Computed values

monoclinic SiO2 [Cc, No. 9], (010) surface, 8.8 Å film by MACE-MPA-0 (machine-learned potential) -> surface energy per unit area 1.67 J/m² [lab value: SiO2 (amorphous): mean surface energy = 0.259 J/m² (296 K, surface in air, HF solution calorimetry)]
tetragonal ZnSnTe2 [P4/mmm, No. 123] by SCAN (remark: doubtful) -> N(E) within ~0.4 eV of EF 0.269 states/eV per atom